DFT results

monoclinic Nd2Ti2O7 (P2_1) | r2SCAN, of the electrons alone, at long wavelengths | index of refraction: 2.254 | birefringence: 0.102
Ta4Ni3CuSi4 (Pm) | r²SCAN | K_0: 230 GPa
Li2BC (P6_3/mmc) | r2SCAN+rVV10 | formation enthalpy: -0.32 eV atom⁻¹
ThPCl (P4/nmm) | r2SCAN+rVV10 | D_calc: 5.94 g/cm3 | cohesive energy (E_coh): 5.50 eV atom⁻¹